Calculated properties

crystal  space group  theory  Voigt–Reuss–Hill shear modulus [GPa]  VRH Young's modulus [GPa]  max. Γ phonon freq. (computed cell) [cm-1]  mixing enthalpy with respect to I4̄ SnGe₅Si₂ and I4̄ SnC₅Si₂ [meV atom⁻¹]  ν_VRH  estimated Vickers hardness (empirical correlation) [GPa]
SnGe4CSi2  P1  GFN1-xTB (tight binding)  39.62  103.2  677.3  68.05  0.302  5.983